Calculated properties

compound  space group  case  functional  remark  result
zincblende gallium monoarsenide  F4̄3m, cubic  complex formed by N incorporated on the As sublattice and the H interstitial, charge 0, spin 1/2, about C3v symmetry, nucleus: As with 4 Ga at 2.45 to 2.48 Å, 8.4 Å from the atom with the most spin, mean of 6 alike  hybrid DFT (HSE06)  -  arsenic-75 quadrupolar coupling constant CQ 10.8 MHz; asymmetry parameter of the electric-field-gradient (EFG) tensor 0.23; local spin population from Voronoi analysis 0.001 electrons
Si₃H₈(ads) → SiH₃SiH₂(ads) + SiH₃(ads) on NiSi₂(111) (Si termination, Si precoverage 15.6 nm⁻²)  -  A = 1.15 nm²  RPBE//rev-vdW-DF2  the reactant is unbound in this method, so this means little  activation energy (Ea) relative to the adsorbed reactant state 1.30 eV
ZrSiO4  I41/amd  F on O's site next to P on Si's site, charge +1, spin 1/2, about Cs symmetry, nucleus: Zr with 7 O at 2.11 to 2.27 Å and 1 F at 2.23 Å, 3.53 Å from the atom with the most spin  PBEsol on HSE06 geometries  this charge is never the stable one; the isotropic part is numerically unsure by about 3 MHz; the isotropic part lacks core polarization  isotropic ⁹¹Zr HFCC -9.59 MHz
amorphous oxide with a metal composition of In:Ga:Zn = 1:3:6  -  H atom (neighbours Zn at 1.68 Å (which has 3 O), Zn at 1.72 Å (4 O); nearest O at 2.66 and 2.70 Å) at interstitial H (charge -1; as H on metal; nearest metals Zn at 1.7 Å, Zn at 1.7 Å, Zn at 3.1 Å, Zn at 3.1 Å and Zn at 3.3 Å)  LAK on r2SCAN geometries  such values missed their lab check, which had only other elements; a learned potential made the glass; usually not the lowest form at this charge; the sign means little, as η is near 1  nuclear quadrupole coupling constant C_Q of ²H 0.041 MHz; EFG tensor asymmetry 0.98
NbSi2  P6222  Au on Nb's site  DFT (r2SCAN)  -  q_Bader(Au) -0.76 e; magnetic moment on the Au atom 0 Bohr magnetons; Ω_rel 1.9 Å³; shortest gold-silicon distance 2.67 Å; shortest gold-niobium distance 3.23 Å
rutile TiO2  P42/mnm  Zn on Ti's site, net spin 0 μB at charge 0 and 1 μB at charge -1, in a metastable form at charge -1  hybrid DFT (HSE06)  one charge is never the lowest (negative U); depends on the cell's size  total mass-weighted distortion ΔQ (0/-1) 1.44 amu^½ Å; largest atomic displacement between the 0 and -1 charge states 0.10 Å
GaN(101̄0) with NH₂ singly capping each uppermost Ga and H singly capping each uppermost N, at an adsorbed HCl loading of 8.1 per nm²  -  removal of one surface atom as GaCl3(g), cell area 0.99 nm²  rev-vdW-DF2//r2SCAN+rVV10  not checked against measurements; an upper bound  removal energy at the easiest site found, with any ligands taken from the surface 3.60 eV
amorphous ternary oxide containing indium and gallium in a mole ratio of 1 to 5  -  O atom (neighbours Ga at 1.85 Å (which has 4 O), Ga at 1.85 Å (4 O), Ga at 1.97 Å (5 O); 2.5 Å from the defect) at an O vacancy (charge 0; the missing O was bonded to 3 Ga; nearest metals Ga at 1.5 Å, Ga at 2.0 Å, Ga at 2.1 Å, In at 3.5 Å and Ga at 3.7 Å)  LAK on r2SCAN geometries  such values missed their lab check; a learned potential made the glass; the sign means little, as η is near 1  oxygen-17 quadrupolar coupling C_Q 5.38 MHz; EFG tensor asymmetry 0.97
short-circuited Mo(110)/ZrO₂(001)/Mo(110) capacitor with a polar Pca2_1 film  -  8 cation planes thick, bcc Mo strained to fit the film, abrupt single-domain model, polarization counted from cubic fluorite, with 1/2 O removed and 1/2 F added for each outermost cation at its top interface, polarized away from the top interface  TASK on r2SCAN+rVV10 geometries  not checked against measurements  n-type Schottky barrier shift at the top interface with respect to the stoichiometric case -0.05 eV
TiTaN2  I41/amd  Si migration by the interstitial mechanism, an ordered alloy  HSE06 on r2SCAN geometries  not checked against measurements; sensitive to the numerical settings; a hybrid on so coarse a k-mesh is unreliable in a metal  migration barrier Em (∥ [100]) 1.71 eV
Ta₅N₆  P6₃/mcm, hexagonal  O interstitial, another low-energy site, O with 4 Ta and 6 N neighbors, 1.79 Å from the nearest ideal Ta lattice position  PBEsol on rescaled r2SCAN geometries  not checked against measurements; the real crystal is probably full of vacancies, unlike this ideal one  ΔE without ZPE vs. the lowest-energy r2SCAN site (O next to 3 Ta and 4 N) 0.15 eV
α-cristobalite SiO₂(101) surface with 4.9 single silanol groups per nm²  -  gain peak (mostly the O-H stretch of OH bonded to Si) in the infrared difference spectrum (after less before, reacting groups only, field normal to the surface, 20 cm-1 line width) of the step O-HfI3* + H2S → O-HfI2(SH)* + HI (earlier: HfI4 binds at O-H and loses I as HI), simulation cell of 1.6 nm²  r2SCAN+rVV10  not checked against measurements; the product may have lower forms  gain in integrated IR intensity per cell, taken as that of one line of matching height 3.4 km/mol
amorphous ternary oxide containing gallium and zinc in a mole ratio of 5 to 1  -  O atom (bonded to 2 Ga and 1 Zn; 3.72 Å from the defect) at an O vacancy holding two H (charge +2; as one H on metal and a hydroxyl; the missing O was bonded to 3 Ga; nearest metals Ga at 1.8 Å, Ga at 2.0 Å, Ga at 2.2 Å, Ga at 3.1 Å and Zn at 3.6 Å)  DFT (r2SCAN)  not checked against measurements; a learned potential made the glass; without the cell's charged background, about 0.2 eV higher per unit of positive charge; with the core hole its sign may differ  initial-state O 1s core-level binding energy shift relative to the O average in the defect-free film -0.23 eV; defect-induced initial-state shift in the O 1s binding energy of the same atom 0.16 eV
NH₂/NH-terminated β-Si₃N₄(0001) (6.0 NH₂ nm⁻², 6.0 NH nm⁻²)  -  band of the rock of NH2 bonded to Si (the higher in wavenumber of 2 such; 2 modes per cell) at the reacting site after the step Ru(chd)(CO)3 → Ru(chd)(CO)2* + CO (chd = 1,3-cyclohexadiene), simulation cell of 1.5 nm²  DFT (PBEsol)  such values missed their lab check in r2SCAN+rVV10; the product may have lower forms; less sure, as it couples to atoms that were held  intensity-weighted average harmonic wavenumber 857 cm^-1
gaseous TiHCl  -  name: chlorohydridotitanium  binary-encounter-Bethe (BEB) theory on G0W0 levels//ωB97X-D3(BJ)  not checked against measurements  total electron-impact ionization cross section Q_ion(10 eV) 0.152 Å²; total electron-impact ionization cross section Q_ion(12 eV) 0.689 Å²; total electron-impact ionization cross section Q_ion(15 eV) 2.23 Å²; total electron-impact ionization cross section Q_ion(20 eV) 4.31 Å²; total electron-impact ionization cross section Q_ion(30 eV) 6.68 Å²; total electron-impact ionization cross section Q_ion(50 eV) 8.26 Å²
clean AlN(101̄0)  -  etch step *AlCl + Cl2(g) → *AlCl-Cl + Cl (on 1 Al), where Cl is shared with Al (Cl2 splitting its Cl-Cl bond; once the site has reacted with 1 Cl2), in-plane cell area of 0.93 nm²  r2SCAN+rVV10  the saddle covers only a later part of the step; charges from the smooth valence density  transition-state Bader charge q of the reacting aluminum atom 2.41 e; transition-state Bader charge q of the reacting nitrogen atom -2.32 e
Ge(100)-(2×1) with one OH and one H on each dimer, all OH on the same side of the dimer row, after replacing 2.3 OH per nm² by F  -  reaction OH(surface) + 1/2 F2(g) → F(surface) + 1/2 O2(g) + 1/2 H2(g), cell area 1.28 nm²  HSE06//r2SCAN+rVV10  r2SCAN+rVV10 missed its lab check on metals  mean energy of reaction for building up this coverage from zero -0.58 eV
the reaction Si3H8* + I* → SiH3SiH2SiH2* + HI* on Si-terminated hexagonal MoSi2(10-11)  -  -  harmonic transition-state theory on optB88-vdW//rev-vdW-DF2  the same calculation in rev-vdW-DF2 missed its lab check on barriers; the surface itself rearranges; the barrier may be too low, as DFT didn't follow the whole path  200 °C forward rate constant per site at unit coverages, log10(k/s⁻¹) -2.1; 300 °C forward rate constant per site at unit coverages, log10(k/s⁻¹) 0.3; 400 °C forward rate constant per site at unit coverages, log10(k/s⁻¹) 1.9
MgZn7Se8  F-43m  Ni on Mg's site, an ordered alloy  hybrid DFT (HSE06)  this method missed its lab check on levels  FWHM at 300 K of the luminescence from hole capture by a centre of charge -1 0.25 eV
substitutional nitrogen impurity (N_O) in amorphous In-Ga-Zn-O of composition In:Ga:Zn = 1:1:4  -  O site, original bond lengths 1.83 Å (Ga), 1.98 Å (Zn), 2.05 Å (In)  DFT (r2SCAN)  a learned potential made the glass; not checked against measurements, and a related check on crystals missed; one site in one model; includes a lasting rearrangement of the glass  E(+/-) - E_VBM 1.01 eV
N₂O adsorbate on Ir(111) with a preadsorbed Me-amd density of 2.5 nm⁻²  -  1.61 nm² cell, Me-amd: N,N'-dimethylacetamidinate  rev-vdW-DF2  this method missed its lab check on clean surfaces; the clean surface's cell may differ in width  adsorption energy difference from the bare surface (positive if weaker) -0.50 eV
alpha-aluminium oxide  R3̄c, rhombohedral  complex formed by Cl incorporated on the O sublattice and Ge incorporated on the Al sublattice, most stable configuration of each charge state  DD-r2SCAN  not checked against measurements  Ω_rel for q = -2 with EF at the valence-band maximum 30.2 Å³; V_rel (q = -2, EF = CBM) 14.1 Å³; rate of change of the formation energy with equibiaxial tensile strain in (001), charge -2, Fermi level at the top of the valence band -1046 meV/%; lowest slope of formation energy vs. tensile strain among defect orientations, uniaxial stress along [100], charge -2, Fermi level at the valence band maximum -409 meV/%; strain coefficient of the formation energy (tension positive) for uniaxial loading along [100] with free lateral relaxation, most positive over orientations, charge -2, Fermi level at EV -314 meV/%
amorphous In-Ga oxide (In:Ga = 2:1)  -  O atom (bonded to 1 In and 2 Ga; 3.31 Å from the defect) at an O vacancy holding two H (charge 0; as two H on metals; the missing O was bonded to 1 In and 2 Ga; nearest metals Ga at 1.9 Å, Ga at 2.0 Å, In at 2.5 Å, In at 3.1 Å and In at 3.3 Å)  DFT (r2SCAN)  such values missed their lab check; a learned potential made the glass  oxygen-17 quadrupolar coupling C_Q 5.64 MHz; EFG tensor asymmetry 0.66
stannic sulfide  P3̄m1, trigonal  1T polytype, pulled in tension in the [21̄1̄0] direction, other stresses relaxed  r2SCAN+rVV10  past the first instability in r2SCAN+rVV10  transverse strain perpendicular to the loading direction and to [011̄0] at 17.5% tensile strain -6.6 %; transverse strain perpendicular to the loading direction and to [011̄0] at 20% tensile strain -7.5 %; transverse strain perpendicular to the loading direction and to [011̄0] at 22.5% tensile strain -8.5 %; transverse strain perpendicular to the loading direction and to [011̄0] at 25% tensile strain -9.6 %; transverse strain perpendicular to the loading direction and to [011̄0] at 27.5% tensile strain -10.6 %; transverse strain perpendicular to the loading direction and to [011̄0] at 30% tensile strain -11.6 %